First-principles data

Q: What does DFT-r2SCAN give for Ir₂Bi₂O₇ pyrochlore?
A: The number of electrons in occupied 6s states per Bi atom is 1.8, the bismuth 6s band centre (filled states only, Fermi level at zero) is -9.63 eV, the number of electrons in occupied 6p states per Bi atom is 1.3, the bismuth 6p band centre (filled states only, Fermi level at zero) is -5.28 eV, the number of electrons in occupied 5d states per Ir atom is 6.8 and the iridium 5d band centre (filled states only, Fermi level at zero) is -3.31 eV.

Q: What does r²SCAN+rVV10 give for SnGa₂LiBr₅ (space group Cmc2₁)?
A: The number of electrons in occupied 4s states per Ga atom is 1.9, the Ga 4s-band center vs. VBM (occupied states) is -3.14 eV, the number of electrons in occupied 4p states per Ga atom is 0.9, the number of electrons in occupied 5s states per Sn atom is 1.9, the Sn 5s-band center vs. VBM (occupied states) is -5.11 eV and the number of electrons in occupied 5p states per Sn atom is 1.5.

Task: estimate the r²SCAN+rVV10 result for Bi₂YbCaCs₂ (space group P4̄m2).
Answer: number of electrons in occupied 5p states per Cs atom 5.9, Cs 5p-band center vs. VBM (occupied states) -10.69 eV, number of electrons in occupied 5d states per Yb atom 1.5, number of electrons in occupied 4f states per Yb atom 13.9, Yb 4f-band center vs. VBM (occupied states) -0.03 eV and number of electrons in occupied 6s states per Bi atom 1.7

Q: What does DFT-r2SCAN give for La4Fe3Al16 (space group P4/mmm)?
A: The number of electrons in occupied 5d states per La atom is 2.8, the lanthanum 5d band centre (filled states only, Fermi level at zero) is -2.37 eV, the number of electrons in occupied 4f states per La atom is 0.1, the lanthanum 4f band centre (filled states only, Fermi level at zero) is -1.51 eV, the number of electrons in occupied 3d states per Fe atom is 6.9 and the iron 3d band centre (filled states only, Fermi level at zero) is -2.23 eV.

Task: estimate the r²SCAN+rVV10 result for BiCdSrBaSb (space group Cmc2₁).
Answer: number of electrons in occupied 6p states per Bi atom 4.8, Bi 6p-band center vs. VBM (occupied states) -1.42 eV, number of electrons in occupied 5s states per Sb atom 1.8, Sb 5s-band center vs. VBM (occupied states) -8.70 eV, number of electrons in occupied 5p states per Sb atom 4.8 and Sb 5p-band center vs. VBM (occupied states) -1.65 eV

Q: What does r²SCAN+rVV10 give for C₆H₁₄Cl₂N₂O₂Zn (space group P1̄)?
A: The number of electrons in occupied 2p states per N atom is 3.4, the N 2p-band center vs. VBM (occupied states) is -4.54 eV, the number of electrons in occupied 1s states per H atom is 0.6, the H 1s-band center vs. VBM (occupied states) is -4.27 eV, the number of electrons in occupied 3d states per Zn atom is 10 and the Zn 3d-band center vs. VBM (occupied states) is -4.86 eV.

Q: What does DFT-r2SCAN give for PdRh₂Hf₃ (space group P4/mmm)?
A: The number of electrons in occupied 5d states per Hf atom is 2.9, the hafnium 5d band centre (filled states only, Fermi level at zero) is -3.08 eV, the number of electrons in occupied 4d states per Rh atom is 8.3, the rhodium 4d band centre (filled states only, Fermi level at zero) is -3.41 eV, the number of electrons in occupied 4d states per Pd atom is 9.2 and the palladium 4d band centre (filled states only, Fermi level at zero) is -4.04 eV.

Q: What does DFT-r2SCAN give for SrSeF (space group Immm)?
A: The number of electrons in occupied 4p states per Se atom is 4.6, the selenium 4p band centre (filled states only, Fermi level at zero) is -2.76 eV, the number of electrons in occupied 2p states per F atom is 5.8 and the fluorine 2p band centre (filled states only, Fermi level at zero) is -5.89 eV.

Q: What does DFT-r2SCAN give for MgLa₂Ca (space group Immm)?
A: The number of electrons in occupied 5d states per La atom is 2.7, the lanthanum 5d band centre (filled states only, Fermi level at zero) is -0.82 eV, the number of electrons in occupied 4f states per La atom is 0.1 and the lanthanum 4f band centre (filled states only, Fermi level at zero) is -0.54 eV.

Task: estimate the DFT-r2SCAN result for Pt9Cu3B5 (space group P-62m).
Answer: number of electrons in occupied 5d states per Pt atom 8.9, platinum 5d band centre (filled states only, Fermi level at zero) -4.14 eV, number of electrons in occupied 3d states per Cu atom 9.8, copper 3d band centre (filled states only, Fermi level at zero) -2.29 eV, number of electrons in occupied 2p states per B atom 2.5 and boron 2p band centre (filled states only, Fermi level at zero) -5.43 eV

Q: What does r²SCAN+U give for CuZn2Ta2O8 (space group C2/c)?
A: The number of electrons in occupied 2p states per O atom is 5.0 and the O 2p-band center vs. VBM (occupied states) is -2.80 eV.

Q: What does DFT-r2SCAN give for Ga₇Ba₁₂O (space group R3̄)?
A: The number of electrons in occupied 2p states per O atom is 5.3 and the oxygen 2p band centre (filled states only, Fermi level at zero) is -3.73 eV.

Q: What does DFT-r2SCAN give for RuTl₃Br₂F₆ (space group C2/m)?
A: The number of electrons in occupied 4p states per Br atom is 5.3, the bromine 4p band centre (filled states only, Fermi level at zero) is -1.63 eV, the number of electrons in occupied 2p states per F atom is 5.5 and the fluorine 2p band centre (filled states only, Fermi level at zero) is -4.97 eV.

Q: What does DFT-r2SCAN give for AuMoTa₂ (space group P4/mmm)?
A: The number of electrons in occupied 5d states per Ta atom is 3.9, the tantalum 5d band centre (filled states only, Fermi level at zero) is -2.56 eV, the number of electrons in occupied 4d states per Mo atom is 5.4, the molybdenum 4d band centre (filled states only, Fermi level at zero) is -2.48 eV, the number of electrons in occupied 5d states per Au atom is 9.4 and the gold 5d band centre (filled states only, Fermi level at zero) is -5.58 eV.

Q: What does DFT-r2SCAN give for Pd2Al3 (space group I4/mmm)?
A: The number of electrons in occupied 4d states per Pd atom is 9.3, the palladium 4d band centre (filled states only, Fermi level at zero) is -4.41 eV, the number of electrons in occupied 3p states per Al atom is 2.2 and the aluminum 3p band centre (filled states only, Fermi level at zero) is -4.52 eV.

Q: What does DFT-r2SCAN give for Mg5Pt4Ag (space group P4/mmm)?
A: The number of electrons in occupied 5d states per Pt atom is 9.4, the platinum 5d band centre (filled states only, Fermi level at zero) is -3.42 eV, the number of electrons in occupied 4d states per Ag atom is 9.9 and the silver 4d band centre (filled states only, Fermi level at zero) is -5.37 eV.

Q: What does DFT-r2SCAN give for LiPb2OsO6 (space group I4/m)?
A: The number of electrons in occupied 2p states per O atom is 4.9 and the oxygen 2p band centre (filled states only, Fermi level at zero) is -3.81 eV.

Q: What does DFT-r2SCAN give for Sc₃Y₁₃ (space group Amm2)?
A: The number of electrons in occupied 4d states per Y atom is 2.1, the yttrium 4d band centre (filled states only, Fermi level at zero) is -0.99 eV, the number of electrons in occupied 3d states per Sc atom is 1.7 and the scandium 3d band centre (filled states only, Fermi level at zero) is -0.81 eV.

Q: What does DFT-r2SCAN give for Ni₃Ge₂S₂ (space group R3̄m)?
A: The number of electrons in occupied 3d states per Ni atom is 8.8, the nickel 3d band centre (filled states only, Fermi level at zero) is -2.22 eV, the number of electrons in occupied 4s states per Ge atom is 1.7, the germanium 4s band centre (filled states only, Fermi level at zero) is -8.34 eV, the number of electrons in occupied 4p states per Ge atom is 2.5 and the germanium 4p band centre (filled states only, Fermi level at zero) is -3.95 eV.

Task: estimate the DFT-r2SCAN result for PuNp₄S₁₀ (space group I4/m).
Answer: number of electrons in occupied 6d states per Np atom 2.2, number of electrons in occupied 5f states per Np atom 4.0, Np 5f-band center vs. VBM (occupied states) -0.84 eV, number of electrons in occupied 6d states per Pu atom 2.2, number of electrons in occupied 5f states per Pu atom 5.1 and Pu 5f-band center vs. VBM (occupied states) -1.40 eV

Q: What does DFT-r2SCAN give for Pd₂Ni₃Fe₃ (space group Pmmm)?
A: The number of electrons in occupied 3d states per Fe atom is 6.6, the iron 3d band centre (filled states only, Fermi level at zero) is -3.36 eV, the number of electrons in occupied 3d states per Ni atom is 8.8, the nickel 3d band centre (filled states only, Fermi level at zero) is -2.21 eV, the number of electrons in occupied 4d states per Pd atom is 9.3 and the palladium 4d band centre (filled states only, Fermi level at zero) is -3.91 eV.

Q: What does DFT-r2SCAN give for Ba2CdAmO6 (space group Fm-3m)?
A: The number of electrons in occupied 5p states per Ba atom is 5.9, the Ba 5p-band center vs. VBM (occupied states) is -11.63 eV, the number of electrons in occupied 4d states per Cd atom is 9.9, the Cd 4d-band center vs. VBM (occupied states) is -6.92 eV, the number of electrons in occupied 6d states per Am atom is 1.7 and the Am 6d-band center vs. VBM (occupied states) is -3.51 eV.

Q: What does DFT-r2SCAN give for Ni6Sn2P (space group P-62m)?
A: The number of electrons in occupied 3p states per P atom is 3.7 and the phosphorus 3p band centre (filled states only, Fermi level at zero) is -6.48 eV.

Q: What does r²SCAN+U give for BaNbV2O8 (space group C2/m)?
A: The number of electrons in occupied 2p states per O atom is 4.8 and the oxygen 2p band centre (filled states only, Fermi level at zero) is -5.17 eV.

Q: What does DFT-r2SCAN give for Co₂Rb₃H₉ (space group P6₃/mmc)?
A: The number of electrons in occupied 4p states per Rb atom is 6.0, the Rb 4p-band center vs. VBM (occupied states) is -10.78 eV, the number of electrons in occupied 3d states per Co atom is 7.9, the Co 3d-band center vs. VBM (occupied states) is -1.07 eV, the number of electrons in occupied 1s states per H atom is 1.3 and the H 1s-band center vs. VBM (occupied states) is -2.99 eV.

Task: estimate the r²SCAN+rVV10 result for UAc₂Rb₃Se₆ (space group C2/m).
Answer: number of electrons in occupied 4p states per Rb atom 6.0, Rb 4p-band center vs. VBM (occupied states) -12.18 eV, number of electrons in occupied 6d states per Ac atom 1.8, number of electrons in occupied 5f states per Ac atom 0.4, Ac 5f-band center vs. VBM (occupied states) -2.91 eV and number of electrons in occupied 6d states per U atom 1.8

Task: estimate the DFT-r2SCAN result for Ga₅PtIrLa (space group Imm2).
Answer: number of electrons in occupied 5d states per Pt atom 8.9, platinum 5d band centre (filled states only, Fermi level at zero) -4.16 eV, number of electrons in occupied 4s states per Ga atom 1.1, gallium 4s band centre (filled states only, Fermi level at zero) -6.85 eV, number of electrons in occupied 4p states per Ga atom 2.0 and gallium 4p band centre (filled states only, Fermi level at zero) -3.88 eV

Q: What does DFT-r2SCAN give for Pd4Ga3Si (space group R3)?
A: The number of electrons in occupied 3p states per Si atom is 2.6 and the silicon 3p band centre (filled states only, Fermi level at zero) is -4.67 eV.

Q: What does DFT-r2SCAN give for ZnPtCo₂Sc₄ (space group R3̄m)?
A: The number of electrons in occupied 3d states per Zn atom is 9.9 and the zinc 3d band centre (filled states only, Fermi level at zero) is -7.24 eV.

Task: estimate the DFT-r2SCAN result for Zn₂Au₂Y₃Si₄ (space group Immm).
Answer: number of electrons in occupied 4d states per Y atom 2.2, yttrium 4d band centre (filled states only, Fermi level at zero) -2.86 eV, number of electrons in occupied 5d states per Au atom 9.5, gold 5d band centre (filled states only, Fermi level at zero) -5.98 eV, number of electrons in occupied 3d states per Zn atom 9.9 and zinc 3d band centre (filled states only, Fermi level at zero) -8.20 eV

Q: What does DFT-r2SCAN give for PaCa₂Li₃Se₆ (space group C2/m)?
A: The number of electrons in occupied 6d states per Pa atom is 2.8, the number of electrons in occupied 5f states per Pa atom is 1.7, the Pa 5f-band center vs. VBM (occupied states) is -0.74 eV, the number of electrons in occupied 4p states per Se atom is 4.9 and the Se 4p-band center vs. VBM (occupied states) is -1.34 eV.

Q: What does DFT-r2SCAN give for BiTiSb (space group Ima2)?
A: The number of electrons in occupied 5s states per Sb atom is 1.7, the antimony 5s band centre (filled states only, Fermi level at zero) is -9.50 eV, the number of electrons in occupied 5p states per Sb atom is 3.5 and the antimony 5p band centre (filled states only, Fermi level at zero) is -3.20 eV.